First-principles data

D024 TiPt₃, germanium atom occupying a titanium lattice site (site 2 of 2), 1 out of 12 by optB88-vdW (remark: doubtful: it includes the strain energy of another functional's geometry) => substitution energy 2.69 eV
AlB2-type manganese diboride, cadmium atom occupying a manganese lattice site, 1 out of 8 by r²SCAN (remark: doubtful) => substitution energy 4.94 eV
alumina (Al₂O₃) (Pbcn, orthorhombic), tellurium atom occupying an aluminum lattice site, 1 out of 16 by SCAN+rVV10 (remark: doubtful: it includes the strain energy of another functional's geometry) => substitution energy 10.77 eV
nickel orthosilicate (Ni₂SiO₄) (Fd3̄m, cubic), copper atom occupying a silicon lattice site, 1 out of 4 by r²SCAN (remark: doubtful) => substitution energy 7.40 eV
Ca₂Cu₄PtGe₃ (C222, orthorhombic), aluminum atom occupying a germanium lattice site (4-fold site), 1 out of 9 by PET-OMat-S (machine-learned potential) => substitution energy -0.59 eV
CuH6N2Br (C2/c), Pb substituting for Cu, 1 in 4 by SevenNet-l3i5+D3(BJ) (machine-learned potential) => substitution energy -0.07 eV
MgPt5P (P4/mmm), Se substituting for P, 1 in 4 by SevenNet-0 (machine-learned potential) => substitution energy 2.03 eV
Sr₂ZnIn₂ (C2/m, monoclinic), gallium atom occupying a zinc lattice site, 1 out of 6 by HSE06 (remark: doubtful: it includes the strain energy of another functional's geometry) => substitution energy -0.45 eV